First-principles data

compound  symmetry  functional  result
MgMoFe₄  No. 216  r2SCAN  states at the Fermi level per eV per atom of its element (Mo 4d) 0.92; states at the Fermi level per eV per atom of its element (Fe 3d) 0.45
GdAg₂  No. 139  r2SCAN  states at the Fermi level per eV per atom of its element (Gd 5d) 0.61; states at the Fermi level per eV per atom of its element (Gd 4f) 0.033; states at the Fermi level per eV per atom of its element (Ag 4d) 0.025
LaCo2Sn2  P4/nmm  r2SCAN  states at the Fermi level per eV per atom of its element (La 5d) 0.54; states at the Fermi level per eV per atom of its element (La 4f) 0.12; states at the Fermi level per eV per atom of its element (Co 3d) 0.84; states at the Fermi level per eV per atom of its element (Sn 5s) 0.032; states at the Fermi level per eV per atom of its element (Sn 5p) 0.24
Pd2Te  I4/mmm  r2SCAN  states at the Fermi level per eV per atom of its element (Pd 4d) 0.33; states at the Fermi level per eV per atom of its element (Te 5s) 0.074; states at the Fermi level per eV per atom of its element (Te 5p) 0.52